Computed values

1. bare a-InGaZnO4, surface Zn atom (bonded to 3 O, and to N of the adsorbate; 1.6 Å below the adsorbate-free surface's top heavy atom; one of 2 alike) beside intact adsorbed N2H4, areal coverage of 0.86 per square nanometer: HSE06 ΔSCF on r2SCAN+rVV10 geometries (remark: its lab check passed, but had no case like this; one small patch, and a learned potential made the glass; its calibration, in a metal, may not carry over) EB(Zn 2p3/2) (adsorbate-free surface E_vac = 0, calibrated to one experimental line) 1027.71 eV
2. clean (111) surface of rhodium, Zn atom (in C2H5Zn; bonded to C, and to 3 Rh of the surface) of reacted ZnEt2 (split into C2H5Zn (on Rh) and C2H5 (on Rh)), areal coverage of 1.01 per square nanometer: RPBE ΔSCF on r2SCAN+rVV10 geometries (remark: its lab check passed, but had no case like this; its calibration, in a metal, may not carry over; other products may be lower) EB(Zn 2p3/2) (EF = 0, calibrated to one experimental line) 1020.78 eV
3. hydroxylated wurtzite ZnO(0001) (5.6 bridging OH/nm²), surface Zn atom (bonded to 3 O, and to O of the adsorbate; 1.3 Å below the adsorbate-free surface's top heavy atom) beside intact adsorbed MeOH, areal coverage of 0.92 per square nanometer: PBEsol ΔSCF on r2SCAN+rVV10 geometries (remark: the slab has an unscreened polarization field; the slab's own field lowers the top's lines by roughly 0.2 eV against the substrate's; its calibration, in a metal, may not carry over; a bond of the surface opens) EB(Zn 2p3/2) (adsorbate-free surface E_vac = 0, calibrated to one experimental line) 1024.59 eV
4. clean (110) surface of tungsten, Zn atom (in C2H5Zn; bonded to C, and to 3 W of the surface) of reacted ZnEt2 (split into C2H5Zn (on W) and C2H5 (on W)), areal coverage of 0.88 per square nanometer: PBEsol ΔSCF on r2SCAN+rVV10 geometries (remark: its lab check passed, but had no case like this; its calibration, in a metal, may not carry over; other products may be lower) EB(Zn 2p3/2) (EF = 0, calibrated to one experimental line) 1020.99 eV
5. hydroxylated α-Al2O3(0001) surface with 15.3 bridging OH groups per nm², Zn atom (bonded to 2 C, and to O of the surface) of intact adsorbed ZnEt2, areal coverage of 0.73 per square nanometer: HSE06 ΔSCF on r2SCAN+rVV10 geometries (remark: its lab check passed, but had no case like this; its calibration, in a metal, may not carry over) EB(Zn 2p3/2) (adsorbate-free surface E_vac = 0, calibrated to one experimental line) 1026.02 eV
6. a-SiO2/a-InGaZnO4 stack, mean line of the regular Zn atoms inside the amorphous InGaZnO4 in a stack: HSE06 ΔSCF (remark: one small model of the interface) Zn 2p3/2 BE vs. amorphous InGaZnO4 VBM (calibrated to one measured line) 1019.20 eV
7. α-cristobalite SiO2(101) surface with 4.9 single silanol groups per nm², Zn atom (bonded to 2 Cl, and to 2 O of the surface) of intact adsorbed ZnCl2, areal coverage of 0.61 per square nanometer: PBEsol ΔSCF on r2SCAN+rVV10 geometries (remark: its lab check passed, but had no case like this; its calibration, in a metal, may not carry over) EB(Zn 2p3/2) (adsorbate-free surface E_vac = 0, calibrated to one experimental line) 1028.19 eV
8. a-Al2O3/a-InGaZn4O7 stack, mean line of the regular Zn atoms inside the amorphous InGaZn4O7 in a stack: r2SCAN ΔSCF on HSE06 geometries (remark: one small model of the interface) Zn 2p3/2 BE vs. amorphous InGaZn4O7 VBM (calibrated to one measured line) 1019.88 eV
9. gaseous dimethylzinc (ZnMe2), Zn atom (bonded to 2 C), molecule in isolation: r2SCAN ΔSCF on r2SCAN+rVV10 geometries (remark: its lab check passed, but lacked some of these elements; its calibration, in a metal, may not carry over) Zn 2p3/2 core ionization energy (vacuum-level reference, calibrated using one measured peak) 1028.69 eV
10. amorphous HfO2 on amorphous InGaZn4O7, mean line of the regular Zn atoms inside the amorphous InGaZn4O7 in a stack: PBEsol ΔSCF on HSE06 geometries (remark: one small model of the interface) Zn 2p3/2 BE vs. amorphous InGaZn4O7 VBM (calibrated to one measured line) 1020.03 eV
11. pristine p(2×2)-reconstructed Si(100) with buckled dimers, Zn atom (in CH3Zn; bonded to C, and to Si of the surface) of reacted ZnMe2 (split into CH3Zn (on Si) and CH3 (on Si)), areal coverage of 0.85 per square nanometer: r2SCAN ΔSCF on r2SCAN+rVV10 geometries (remark: its lab check passed, but had no case like this; its calibration, in a metal, may not carry over; other products may be lower) EB(Zn 2p3/2) (adsorbate-free surface E_vac = 0, calibrated to one experimental line) 1027.36 eV
12. clean RuAl(110) slab, Zn atom (bonded to 2 C, and to 2 Ru of the surface) of intact adsorbed ZnMe2, areal coverage of 1.00 per square nanometer: r2SCAN ΔSCF on r2SCAN+rVV10 geometries (remark: its lab check passed, but had no case like this; its calibration, in a metal, may not carry over; at best metastable, as a reacted form is lower) EB(Zn 2p3/2) (EF = 0, calibrated to one experimental line) 1021.23 eV
13. hydroxylated anatase TiO2(001), with 4.7 terminal OH per nm², Zn atom (in C2H5Zn; bonded to C, and to 2 O of the surface) of the adsorbed product of the step O-H* + ZnEt2 → O-ZnEt* + C2H6, coverage 0.78 per nm²: PBEsol ΔSCF on r2SCAN+rVV10 geometries (remark: its lab check passed, but had no case like this; the real surface's full reconstruction is left out; its calibration, in a metal, may not carry over; the product may have lower forms) EB(Zn 2p3/2) (adsorbate-free surface E_vac = 0, calibrated to one experimental line) 1027.31 eV
14. O-covered Ir(111) (0.25 ML, fcc sites, 2×2), Zn atom (in CH3Zn; bonded to C, and to 3 Ir of the surface) of reacted ZnMe2 (split into CH3Zn (on Ir) and CH3 (on Ir)), areal coverage of 0.98 per square nanometer: PBEsol ΔSCF on r2SCAN+rVV10 geometries (remark: its lab check passed, but had no case like this; its calibration, in a metal, may not carry over; other products may be lower) EB(Zn 2p3/2) (EF = 0, calibrated to one experimental line) 1020.91 eV
15. bare Al(111), Zn atom (bonded to 2 C, and to 2 Al of the surface) of intact adsorbed ZnEt2, coverage 0.91 per nm²: PBEsol ΔSCF on r2SCAN+rVV10 geometries (remark: its lab check passed, but had no case like this; its calibration, in a metal, may not carry over; at best metastable, as a reacted form is lower) EB(Zn 2p3/2) (EF = 0, calibrated to one experimental line) 1021.31 eV